DFT results

Crystal & Space group & Case & Method & Remark & Result & expt. \\
\hline
AuBa2Sb & Fm-3m & (110) facet, 5.7 Å film & GGA-PBEsol & - & surface energy σ 0.48 J m⁻² & - \\
Ge3C2 & I-4m2 & neutral Va(Ge) defect (site 1 of 4), 50-atom cell, Ge-rich & GGA-PBEsol & - & energy of formation 4.24 eV & - \\
GaPt3La2Si4 & C222 & Ba(La) defect, 1 in 6 & GGA-PBEsol & - & ΔE_sub 1.53 eV & - \\
Zn2Cd2S3Se & Fmm2 & As(S) defect (site 2 of 2), 1 in 12 & LDA & doubtful: it includes the strain energy of another functional's geometry & ΔE_sub 2.41 eV & - \\
Sn2Zn2PSb3 & C2 & In(Sn) defect, 1 in 8 & r²SCAN & - & lattice parameter a 13.75 Å; unit-cell edge length b 6.138 Å; c lattice constant 6.118 Å; mean dopant–neighbour distance over the 4 closest atoms 2.755 Å; volumetric strain based on volume per atom -0.304 % & - \\
In4P3As & Pm & neutral In vacancy (site 8 of 8), 32-atom cell, from the pure elements & r²SCAN & - & energy of formation 4.21 eV & - \\
Y2RhSn & P21/m & (100) surface, 17.4 Å film & r²SCAN & - & calculated energy band gap 0.00 eV & - \\
AuCsClF2 & C2/m & (010) facet, 9.8 Å film & WC & doubtful: it includes the strain energy of another functional's geometry & surface energy σ 0.21 J m⁻² & - \\
ZnTe & P42/mnm & (100) facet, 14.8 Å film & LDA & doubtful: it includes the strain energy of another functional's geometry & surface energy σ 0.27 J m⁻² & ZnTe (F-43m): surface energy = 0.56 J/m² ((110) face, fracture energy, fracture experiments) \\
RbGeSbBr6 & P312 & (11-20) facet, 7.2 Å film & HLE16 & - & ionisation energy 7.88 eV & - \\
AlGaTi4N2 & P-6m2 & neutral O(i) defect, 32-atom cell, from the pure elements & HSE & doubtful: it includes the strain energy of another functional's geometry & energy of formation -3.14 eV & - \\
Sr6Pt2Pd & P-31m & (10-10) surface, 12.7 Å film & GGA-PBEsol & - & surface energy σ 0.67 J m⁻² & - \\
Li2ZrF6 & P-31m & - & HSE & - & calculated smallest valence-to-conduction band gap at the same k-point 9.231 eV & - \\
PtCaSi & P213 & (001) facet, 6.3 Å film & r²SCAN & - & surface energy σ 1.36 J m⁻² & - \\
AlCuPd2 & I4/mmm & (100) facet, 12.0 Å film & GGA-PBEsol & - & electron work function 4.69 eV & - \\
GaMn & R-3m & Pb(Ga) defect (site 2 of 3), 1 in 13 & HSE12s & doubtful & net μ_spin per cell 49.87 μB & - \\